DFT results

Q: What does r2SCAN+rVV10 give for Ba2RhZnN (P4/mmm, #123)?
A: The N(EF) is 0.44 per eV per atom.